Simulation summary

Q: What does r2SCAN give for Co3Si (100) (Pmmn) (7.9 Å thick film)?
A: The net magnetic moment is 1.18 μB/atom.

Q: What does PBEsol+SOC give for hexagonal gadolinium oxysulphide (10-11) (5.9 Å thick film)?
A: The net magnetic moment is 2.78 μB/atom.

Q: What does PBEsol give for a film, in (10-10) orientation, of Ti2Sn (thickness ≈ 8 Å, Si substituted for the outermost Sn)?
A: The net magnetic moment is 0.14 μB/atom.

Task: estimate the PBEsol+SOC result for monoclinic europous iodide (001) (7.7 Å thick film).
Answer: net magnetic moment 2.32 μB/atom

Q: What does HSEsol give for Co3Pt (100) (I4/mmm) (3.6 Å thick film) (remark: doubtful: the cells may be in different spin or electronic states, so their differences needn't come from the stated change)?
A: The net magnetic moment is 1.64 μB/atom.

Task: estimate the PBEsol result for CsVAsPS7 (P1).
Answer: net magnetic moment 0.18 μB/atom

Q: What does HISS give for Fe2HfF8 (110) (I-42m) (10.4 Å thick film)?
A: The net magnetic moment is 0.73 μB/atom.

Q: What does HISS give for RuCo2Ni2Al5 (11-20) (Cm) (8.1 Å thick film)?
A: The net magnetic moment is 0.29 μB/atom.

Q: What does HSE06 give for LiMnPt2Sn2 (P-4m2)?
A: The net magnetic moment is 0.73 μB/atom.

Q: What does r²SCAN+rVV10 give for Sr4Mn3ReSi4 (I-42m)?
A: The net magnetic moment is 0.84 μB/atom.

Task: estimate the r2SCAN result for Zr5Fe4Rh (P4/mmm).
Answer: net magnetic moment 0.32 μB/atom

Task: estimate the PBEsol result for ordered MnP0.5As0.5 (Pmn21).
Answer: net magnetic moment 0.72 μB/atom

Task: estimate the PBEsol result for a film, in (100) orientation, of Ir2CoZn (thickness ≈ 9 Å) (remark: doubtful).
Answer: net magnetic moment 0.22 μB/atom

Q: What does OFR2 give for CoPd4Pt4 (Cm)?
A: The net magnetic moment is 0.43 μB/atom.

Q: What does HSE06 give for a film, in (11-20) orientation, of V3PO7 (around 8 Å in thickness, indices relative to the ordered structure's axes, outermost V exchanged for Ti)?
A: The net magnetic moment is 0.45 μB/atom.

Task: estimate the HSE06 result for a film, in (001) orientation, of NiCu (thickness ≈ 12 Å, Ru substituted for the outermost Cu).
Answer: net magnetic moment 0.76 μB/atom

Task: estimate the PBEsol result for Er3GaO (Pm-3m).
Answer: net magnetic moment 1.44 μB/atom

Q: What does PBEsol give for Ni2MnFe (C2) (remark: doubtful)?
A: The net magnetic moment is 0.86 μB/atom.

Task: estimate the HSE06 result for CsUAuTe3 (110) (Cmcm) (4.2 Å thick film).
Answer: net magnetic moment 0.33 μB/atom

Task: estimate the r2SCAN result for Mg3HfMn2N6 (C2/m) (remark: not the ground state).
Answer: net magnetic moment 0.50 μB/atom

Task: estimate the r2SCAN result for SrReF6 (001) (Fm-3m) (13.0 Å thick film).
Answer: net magnetic moment 0.38 μB/atom

Task: estimate the optB88-vdW result for the (11-20) surface of Pt2NiCu5 (R3m) (3.9 Å film).
Answer: net magnetic moment 0.13 μB/atom

Task: estimate the HISS result for HfFeNiSi2 (100) (I-4m2) (5.5 Å thick film).
Answer: net magnetic moment 0.53 μB/atom

Task: estimate the r²SCAN+rVV10 result for the (10-10) facet of RbNiBr3 (rubidium nickel tribromide) (P63/mmc) (6.3 Å thick film) (remark: not the ground state).
Answer: net magnetic moment 0.40 μB/atom